crystal & space group & case & method & remark & nuclear quadrupole coupling constant of ¹⁷O [MHz] \\
\hline
polar orthorhombic HfO2 & No. 29 & scandium on the hafnium site (ScHf), charge 0, spin 1/2, about C1 symmetry, nucleus: O with 2 Hf at 2.02 to 2.11 Å and 1 Sc at 2.16 Å, 2.68 Å from the atom with the most spin & r2SCAN on HSE06 geometries & a lower, rearranged state exists; the electron may be partly the host's own; the sign means little, as η is near 1 & -0.74 \\